* (10-1)-oriented monoclinic Ba2GeSe2S2 surface [P2_1/m], terminated by Ba over S: r2SCAN+rVV10 azimuthally averaged tensile surface stress 0.1 N/m
* monoclinic Bi2WO4(TeO3)2 [C2/c], O self-interstitial, under the most favorable growth conditions for the defect: r2SCAN+rVV10 with HSE06 band edges (remark: further charges may be stable) ΔE_f(q = 0) with the Fermi energy at the VBM 1.60 eV, ΔE_f(q = -1) with the Fermi energy at the VBM 3.89 eV, ΔE_f(q = -2) with the Fermi energy at the VBM 5.25 eV
* rhombohedral Ba2Ni2Rh [R-3m]: r2SCAN+rVV10 exfoliation energy 41.4 meV/Å², energy cost per atom of exfoliating a layer 129 meV/atom, monolayer density of states at the Fermi level 0.79 per eV per atom, single-layer work function Φ 2.82 eV, net magnetisation M of the isolated layer 0.93 μB per formula unit
* trigonal molybdenum sulfide selenide [P-3m1], N on the Se site: r2SCAN+rVV10 with HSE06 band edges acceptor ionization energy (-1/0) 0.18 eV, (-1/0) thermodynamic transition level below the conduction band edge 1.08 eV
* orthorhombic Ag2SnSe2S [Cmc2_1], F on the Se site: r2SCAN+rVV10 with HSE06 band edges (-1/+1) thermodynamic transition level above the valence band edge 0.63 eV, (-1/+1) thermodynamic transition level below the conduction band edge 0.18 eV
* monoclinic ZrO2 [P21/c], Nb on Zr's site next to a vacancy of Zr: DFT-HSE06 (remark: the host may rearrange around Nb_Zr–v_Zr(+1); the host may rearrange around v_Zr(0); v_Zr can rearrange into a lower defect) binding energy for Fermi level at the host's own trapped hole's level (positive if bound) 0.21 eV
* VAl2.25Pt0.75 [I4/mmm], random solid solution: DFT-r2SCAN formation energy from the elements -0.46 eV atom⁻¹
* cubic ordered In0.875Ga0.125P [F-43m], In-site vacancy, site 4a: 0 0 0: DFT-HSE06 (remark: further charges may be stable) (-3/+1) thermodynamic transition level above the valence band edge 1.23 eV, (-3/+1) thermodynamic transition level below the conduction band edge 0.18 eV
* monoclinic ordered Hf0.5Zr0.5O2 [Pc], Si on the Hf site paired with an O self-interstitial, atomically ordered alloy: PBE0 (remark: the host may rearrange around O_i(+2)) binding energy for (Si(Hf)–O(i))[+2] formed from Si(Hf)[0] + O(i)[+2] (positive if bound) 1.54 eV
* tetragonal yttrium niobate [I4_1/a], Y-site vacancy, under the most favorable growth conditions for the defect: r2SCAN with HSE06 band edges (remark: further charges may be stable) ΔE_f(q = +2) with the Fermi energy at the VBM 3.67 eV, ΔE_f(q = +1) with the Fermi energy at the VBM 4.90 eV, ΔE_f(q = 0) with the Fermi energy at the VBM 6.25 eV, ΔE_f(q = -1) with the Fermi energy at the VBM 7.45 eV, ΔE_f(q = -2) with the Fermi energy at the VBM 8.73 eV, ΔE_f(q = -3) with the Fermi energy at the VBM 10.03 eV
* (001)-oriented tetragonal ordered Fe3Ga0.5Al0.5 surface [P4/mmm], terminated by 2 Fe over FeAl: DFT-r2SCAN vacuum work function 4.59 eV
* (100)-oriented orthorhombic Sr2YAlS5 surface [Cmc2_1], terminated by Sr2YAlS5 over Sr2YAlS5, from the bulk band edges: DFT-r2SCAN ionization potential (IP) 5.42 eV
* cuprite (cuprous oxide), Li interstitial, under the most favorable growth conditions for the defect: r2SCAN with HSE06 band edges ΔE_f(q = 0) with the Fermi energy at the VBM 2.64 eV
* Sc1.25Lu0.75O3 [Ia-3], random solid solution: DFT-r2SCAN volume per atom 12.6 Å³/atom
* tetragonal AgCuZnSnSe4 [I-4], Zn-site vacancy: r2SCAN+rVV10 with HSE06 band edges (remark: further charges may be stable) unpaired-electron count n_unp at a net charge of -1 1, unpaired-electron count n_unp at a net charge of -2 0.00
* (001)-oriented tetragonal Rh2CoSn surface [I4/mmm], terminated by 2 Rh over CoSn: DFT-r2SCAN vacuum work function 4.40 eV